At the PBEsol level, YScCS (P63mc) shows a C33 of 256.0 GPa, a C44 of 85.29 GPa, a polycrystalline Poisson's ratio ν (Hill average) of 0.222, a longitudinal sound speed in the polycrystalline material of 7.254 km/s, a polycrystalline shear wave velocity of 4.336 km/s and an elastic Debye temperature θ_D of 558.8 K.